DFT results

Formula & Space group & Functional & Bulk elastic modulus [GPa] \\
\hline
ordered Cd₀.₂₅Zn₀.₇₅S₀.₅Se₀.₅ & P3m1, trigonal & PET-OMAD-S (machine-learned potential) & 64 \\